Simulation summary

| Crystal | Space group | Functional | net spin moment [μB per atom] |
|---|---|---|---|
| KAlH3 | R-3m | r2SCAN | 0.00 |